Simulation summary

[DFT (r2SCAN)] Ag6TeF12 [R-3]: plasma frequency ωp = 0.73 eV, square root of the mean-square Fermi velocity = 0.92 ×10⁵ m/s, bulk resistivity × electron mean free path = 93.7 ×10⁻¹⁶ Ω m², current spin polarisation P = -100 %
[DFT (r2SCAN)] Sr₂Cu₄Ga₃Ge [P4̄m2]: average Bader charge of Sr = 1.38 e, average Bader charge of Cu = -0.43 e, average Bader charge of Ga = -0.19 e, average Bader charge of Ge = -0.45 e
[DFT (r2SCAN)] HfCuSi [P4/nmm]: orbital-resolved DOS at EF for Hf 5d (eV⁻¹ per Hf atom) = 0.58, orbital-resolved DOS at EF for Cu 3d (eV⁻¹ per Cu atom) = 0.087, orbital-resolved DOS at EF for Si 3p (eV⁻¹ per Si atom) = 0.13
[DFT (r2SCAN)] Cs₂S₅O₁₆ [P2₁]: single-crystal elastic constant C11 = 21.1 GPa, single-crystal elastic constant C12 = 11.6 GPa, single-crystal elastic constant C13 = 10.3 GPa, single-crystal elastic constant C22 = 17.7 GPa, single-crystal elastic constant C23 = 8.1 GPa, single-crystal elastic constant C33 = 24.8 GPa
[DFT (r2SCAN)] Ba₂Ir₂InSn₃ [Cm] (remark: metallic, and in good metals electrons carry most of the heat): B/G = 2.11, longitudinal sound velocity = 3.40 km/s, shear wave velocity = 1.83 km/s, average acoustic velocity = 2.04 km/s, Debye temp. = 203 K, minimum lattice contribution to the thermal conductivity = 0.44 W/m-K
[DFT (r2SCAN)] Pt₄Cu [I4/m]: G = 62.7 GPa, E-modulus = 174 GPa, Poisson's coefficient ν = 0.38, volumetric mass density = 19.2 g cm⁻³, bulk modulus of elasticity = 250 GPa, universal anisotropy = 0.86
[r2SCAN+U+rVV10] Na2CeCuCl8 [P-1]: electric field gradient (EFG) Vzz at sodium nuclei = 0.49 ×10²¹ V/m², η of the EFG at Na = 0.79, Na NQCC (absolute value) = 1.24 MHz, highest ν_NQR(Na) = 0.681 MHz, electric field gradient (EFG) Vzz at copper nuclei = -13.9 ×10²¹ V/m², η of the EFG at Cu = 0.07
[DFT (r2SCAN)] Mg4Ru2GeSi [P-6m2]: volume per atom = 17 Å³ per atom
[GW (G0W0 from r2SCAN)] Li₈N₂Te [I4₁md]: theoretical energy gap = 4.0 eV
[r2SCAN+rVV10] Rb₃PbSn₂Cl₉ [P3̄m1]: occupied Sn 5s band center relative to the valence band maximum = -5.83 eV, Sn 5p electron count per atom (filled states) = 1.4, Cl 3p electron count per atom (filled states) = 5.6, occupied Cl 3p band center relative to the valence band maximum = -4.09 eV
[DFT (r2SCAN)] Ta3Cu [Cmmm]: hyperbolic spectral bandwidth Δ(ħω) = 0.00 eV, average interband ε₂ between 800 and 2500 nm = 56
[DFT (r2SCAN)] AgTa3O8 [Ibam]: mh* (∥ b) = 2.3 m_e, hole eff. mass (a direction) = 5.6 m_e, mh* (∥ c) = 6.0 m_e
[DFT (r2SCAN)] KPdF₃ [Pm3̄m]: single-crystal elastic constant C11 = 160 GPa, single-crystal elastic constant C12 = 33.3 GPa, single-crystal elastic constant C44 = 13.4 GPa
[DFT (r2SCAN)] SrMgPtAg [R3m]: formation energy = -0.6 eV per atom
[r2SCAN+U+rVV10] Ti2I3Br3 [P-62m]: Ti spin moment magnitude (with SOC) = 0.83 Bohr magnetons
[DFT (r2SCAN)] Y₅Ni₂Cu [I4/mcm]: plasma frequency ωp = 2.31 eV, square root of the mean-square Fermi velocity = 2.10 ×10⁵ m/s, bulk resistivity × electron mean free path = 21.2 ×10⁻¹⁶ Ω m², min. plasma freq. = 2.26 eV, plasma frequency along the direction where it is highest = 2.39 eV, ρλ product along the best axis = 19.4 ×10⁻¹⁶ Ω m²